{"compound": "HfZrO4", "space_group": "Cmmm", "system": "La on Hf's site", "method": "r2SCAN", "number of unpaired spins in charge state +1": 0.0}
{"compound": "amorphous InGaZnO_x (In/Ga/Zn molar ratio 1/4/1)", "system": "O atom (bonded to 3 Ga; 3.34 Å from the defect) at interstitial H (charge -1; as H on metal; nearest metals Ga at 1.6 Å, Zn at 2.7 Å, Ga at 3.1 Å, Ga at 3.2 Å and Zn at 3.3 Å)", "method": "LAK on r²SCAN geometries", "remark": "such values missed their lab check; a learned potential made the glass; usually not the lowest form at this charge", "C_Q (e²qQ/h) of ¹⁷O [MHz]": 4.88}
{"compound": "elementary step Si2Cl6(ads) → SiCl2SiCl3(ads) + Cl(ads) on CH2CHCH2-precovered (1.9 nm⁻²) δ-Ni2Si(100) with Ni termination, indexed in the b < a < c setting", "system": "surface cell area 1.05 nm²", "method": "optB88-vdW//rev-vdW-DF2", "remark": "the same calculation in rev-vdW-DF2 missed its lab check on clean surfaces' barriers; the saddle is mainly another motion than the bond's breaking", "activation energy (Ea) relative to the adsorbed reactant state [eV]": 0.29}
{"compound": "transfer of a (CH3)3CN ligand from adsorbed Mo((CH3)3CN)2(N(CH3)2)2 to the Mo(321) surface, giving Mo((CH3)3CN)(N(CH3)2)2* + (CH3)3CN*, with 16.2 B atoms per nm² already adsorbed", "system": "surface cell area 1.67 nm²", "method": "r²SCAN+rVV10//rev-vdW-DF2", "remark": "the same calculation in rev-vdW-DF2 missed its lab check on clean surfaces' barriers; the barrier may be far too high, as the path may not begin at the reactant's lowest pose; the surface itself rearranges; only an estimate, as no saddle converged", "ETS − E(gas-phase reactant) [eV]": -3.50}
{"compound": "surface reaction CHCHCHCHCCH2C(ads) + O(ads) → CHCCHCHCCH2C(ads) + OH(ads) on Ir(100)", "method": "harmonic transition-state theory on optB88-vdW//rev-vdW-DF2", "remark": "the same calculation in rev-vdW-DF2 missed its lab check on barriers", "log₁₀(k1/s⁻¹), forward step, per site with θ = 1 for each adsorbed reactant, T = 200 °C": -0.4, "log₁₀(k1/s⁻¹), forward step, per site with θ = 1 for each adsorbed reactant, T = 300 °C": 2.0, "log₁₀(k1/s⁻¹), forward step, per site with θ = 1 for each adsorbed reactant, T = 400 °C": 3.7, "log₁₀(k_−1/s⁻¹), reverse step, per site with θ = 1 for each reacting adsorbate, T = 300 °C": -3.5}
{"compound": "non-crystalline In-Ga oxide of metal composition In:Ga = 2:1", "system": "O atom (bonded to 2 In and 2 Ga; 2.58 Å from the defect) at an O vacancy holding one H (charge -1; as H on metal; the missing O was bonded to 4 In; nearest metals In at 2.1 Å, In at 2.2 Å, In at 2.3 Å, In at 2.4 Å and Ga at 2.7 Å)", "method": "HSE06 on r²SCAN geometries", "remark": "such values missed their lab check; a learned potential made the glass; it may ionize in a larger cell; metals trap two of the electrons, and in HSE06 such forms are almost never as stable as charge +1", "C_Q (e²qQ/h) of ¹⁷O [MHz]": 3.56}
{"compound": "bond scission Si3H8* → SiH3SiH2SiH2* + H* on Ru/Si-terminated CsCl-structure RuSi(110) bearing 6.2 coadsorbed CO per nm²", "system": "surface cell area 0.97 nm²", "method": "optB88-vdW//rev-vdW-DF2", "remark": "not checked against measurements; it may split as it lands", "ΔrE for separately adsorbed species [eV]": -0.39}
{"compound": "non-crystalline In-Zn oxide of metal composition In:Zn = 5:1", "system": "In atom (bonded to 5 O; 2.87 Å from the defect) at interstitial H (charge +1; as a hydroxyl; nearest metals In at 2.6 Å, In at 2.8 Å, In at 2.9 Å, In at 2.9 Å and In at 3.1 Å)", "method": "r2SCAN", "remark": "such values missed their lab check, which had only other elements; a learned potential made the glass", "¹¹⁵In quadrupolar coupling constant C_Q [MHz]": -255, "asymmetry parameter of the nuclear quadrupole interaction": 0.80}
{"compound": "short-circuited RhAl(001)/wz-Ga0.67Sc0.33N(0001)/RhAl(001) heterostructure with each electrode terminated by its Al plane", "system": "t = 8 cation layers, ordered zigzag chains of minority cations, RhAl (CsCl type) strained to film, monodomain, abrupt interfaces", "method": "RPBE on r²SCAN+rVV10 geometries", "remark": "not checked against measurements", "electric field in the film perpendicular to the interfaces (positive in the polarisation direction) [MV/cm]": 6.3}
{"compound": "As vacancy near the interface of pseudomorphic Al0.25Ga0.75As on GaAs(001)", "system": "at a depth of 5.0 Å in the Al0.25Ga0.75As from interface 1, with 1 Al + 3 Ga as nearest neighbors", "method": "HSE06", "remark": "one site in one model", "spin-only total magnetic moment of the supercell, charge state +2 [μ_B]": 1, "shortest Al-Ga distance across the vacancy in charge state +2 [Å]": 4.31, "largest Hirshfeld atomic magnetic moment, on Al, in charge state +2 [μ_B]": 0.23}
{"compound": "sinoite (disilicon dinitride oxide)", "system": "complex of C incorporated on the N sublattice and a N-on-O antisite defect, charge +1, spin 1/2, about C1 symmetry, nucleus: N with 1 C at 1.48 Å and 2 Si at 1.71 to 1.87 Å, part of the defect and with the most spin", "method": "r²SCAN on HSE06 geometries", "remark": "in a test radical the isotropic part was over 25% off the all-electron value", "¹⁴N isotropic hyperfine coupling constant [MHz]": 29.8, "¹⁴N anisotropic hyperfine constant b (A∥ = a + 2b) [MHz]": 22.7}
{"compound": "the aqueous cleavage of the Si-Ge bond of Si(GeH3)3-GeH3 (a cluster model of SiGe) by F⁻ with NH4⁺", "system": "3 further explicit waters, etchant at 1 mol/L, its parts already together, associative path", "method": "r²SCAN-D4/SMD//B3LYP-D4", "remark": "this method missed its lab check; the change with temperature is unreliable; ωB97M-V's barriers for Ge and SiGe are far above those from measured etch rates", "per-bond log10 TST rate (rate in s⁻¹) for 1 M preassociated etchant at T = 80 °C": -5.7}
{"compound": "S diffusion along the Σ13 (320)[001] symmetric tilt grain boundary in fcc Cu", "method": "r2SCAN", "remark": "this method missed its lab check", "activation enthalpy of diffusion in the [001] direction, including any defect formation enthalpy [eV]": 0.85, "activation enthalpy of diffusion in the [2-30] direction, including any defect formation enthalpy [eV]": 1.45}
{"compound": "(10-10) surface of fluorinated wurtzite-type ZnO, 11.9 F atoms/nm²", "system": "ligand transfer F* + Ga(NMe2)3 → NMe2* + GaF(NMe2)2, which hands NMe2 to a top Zn atom (originally bonded to 4 F and 1 O), 1.34 nm² surface cell", "method": "rev-vdW-DF2//r²SCAN+rVV10", "remark": "r2SCAN+rVV10 missed its lab check on barriers; a higher saddle may lie on the way; its electronic state is in doubt; the path was followed in a higher electronic state; the surface is metastable, as it has a lower form", "Ea from the adsorbed state [eV]": 1.56, "relative energy of the transition state, with the separated reactants as zero [eV]": -0.40, "reverse barrier from the adsorbed products [eV]": 0.87}
{"compound": "hydrogenated amorphous silicon carbide (SiC:H) with 42% H (modelled as Si40C44H60)", "system": "reaction Si-C + HBr → Si-Br + H-C of one molecule with one Si-C bond, at one 1.9 Å bond picked for a low transition state, with the attacked Si bonded to 4 C, and the leaving C to 4 Si at angles of 84°, 104° and 136° to the bond", "method": "r²SCAN+rVV10", "remark": "barely checked against measurements; the glass is a bond-switching model; probably about 0.2 eV too low, to judge by coupled cluster on molecules; the highest of 2 saddles; the molecule is no longer intact at the start", "activation energy relative to the molecule's lowest-energy state next to the bond [eV]": 0.52}
{"compound": "M-phase (P21/c) Hf0.5Zr0.5O2 (-111) film with 6 layers of metal ions and vacuum on both sides", "system": "Hf/Zr alternating planes, non-passivated, 2 Dy_Hf and 1 V_O in each 44 Å² cell, dopants placed in the second cation layer", "method": "one-shot HSE06 on r²SCAN+rVV10 orbitals and geometries", "remark": "not checked against measurements; includes a move of the O vacancy to the surface", "ΔE_sol per Dy, C-type Dy2O3 → m-HfO2 [eV per Dy]": 0.211}
{"compound": "M-phase (P21/c) HfO2 (001) film with 6 layers of metal ions and vacuum on both sides", "system": "Al,F co-doped 2×1 cell, 1 Al on Hf and 1 F on O per 53 Å² cell, bare, dopants in the outermost cation layer", "method": "PBEsol on r²SCAN+rVV10 geometries", "remark": "the same calculation in r2SCAN+rVV10 missed its lab check; includes a lasting rearrangement of the host", "dopant site energy relative to the mid-film position (negative = more stable) [eV per Al]": -1.887}
{"compound": "gaseous B(GeH3)Cl2", "system": "name: dichloro(germyl)borane", "method": "binary-encounter-Bethe (BEB) theory on G0W0 levels//ωB97X-D3(BJ)", "remark": "not checked against measurements", "Maxwellian electron-impact ionization rate coefficient at Te = 2 eV [m³/s]": 2.5e-16, "Maxwellian electron-impact ionization rate coefficient at Te = 3 eV [m³/s]": 2.5e-15, "Maxwellian electron-impact ionization rate coefficient at Te = 5 eV [m³/s]": 1.8e-14, "Maxwellian electron-impact ionization rate coefficient at Te = 10 eV [m³/s]": 9.6e-14}
{"compound": "second transition state in the aqueous cleavage of the Si-C bond of SiF3-CH2Si(OH)3 (a cluster model of SiC or SiCO) by HF2⁻", "system": "3 further explicit waters, etchant at 1 mol/L, associative path; at this point: Si-F forms and H transfer", "method": "B3LYP-D4/C-PCM", "Si–C(leaving group) distance [Å]": 1.902, "imag. freq. (abs. value) [1/cm]": 121, "d(Si–F) of the forming bond [Å]": 2.425, "angle between the forming bond and the leaving-group bond [degrees]": 81}
{"compound": "one more H atom on CoSi(100) with Co/Si termination and 10.2 H per nm² already adsorbed", "system": "surface cell area 1.56 nm²", "method": "optB88-vdW//rev-vdW-DF2", "remark": "the same calculation in rev-vdW-DF2 missed its lab check on clean surfaces", "E_form (ref. H2(g)) [eV]": 0.05}
{"compound": "zinc-blende GaSb", "space_group": "F-43m", "system": "vanadium (V, which isn't a vacancy) on Ga's site", "method": "DD-RSH-CAM", "remark": "an unsure finite-size correction; spin-orbit coupling matters here, and is left out; less sure for a partly filled d or f shell; this method missed its lab check", "(−1/0) acceptor level above the valence band [eV]": 0.47, "(−1/0) acceptor level below the conduction band [eV]": 0.55}
{"compound": "rutile titanium dioxide", "space_group": "P42/mnm", "system": "Rh incorporated on the Ti sublattice, total spin moment of 1 μB in the 0 charge state and 0 μB in the -1 charge state", "method": "HISS", "remark": "depends on the cell's size; such values missed their lab check", "classical (Franck-Condon) emission energy for radiative electron capture at charge 0 [eV]": 1.83, "vertical electron photoionization energy of the defect in charge state -1 [eV]": 3.39}
{"compound": "elementary step Ru(cyclo[C(CH2CH3)CCHCHCH])(ads) → Ru(ads) + cyclo[C(CH2CH3)CCHCHCH](ads) on the Ru(10-15) surface", "method": "harmonic transition-state theory on rev-vdW-DF2", "remark": "this method missed its lab check on barriers; an adsorbate's ring lies on the surface, and has nearly left its metal; no saddle, and the path may rise further", "log10(kf/s⁻¹) at 200 °C": 5.2, "log10(kf/s⁻¹) at 300 °C": 6.6, "log10(kf/s⁻¹) at 400 °C": 7.6}
{"compound": "monoclinic zirconia", "system": "Te incorporated on the O sublattice, charge +1, spin 1/2, on the O site with 3 Zr at a mean 2.09 Å, about C1 symmetry, nucleus: O with 3 Zr at 2.11 to 2.37 Å and 1 Te at 2.40 Å, 2.4 Å from the atom with the most spin", "method": "PBEsol on HSE06 geometries", "remark": "this charge is never the stable one", "¹⁷O Fermi contact term [MHz]": -45.8, "anisotropic part b of the ¹⁷O hyperfine interaction (A∥ = a_iso + 2b) [MHz]": -22.6, "¹⁷O nuclear quadrupole coupling e²Qq/h [MHz]": 1.95, "∫(ρ↑ − ρ↓) dV over the atom's Voronoi cell [electrons]": 0.148}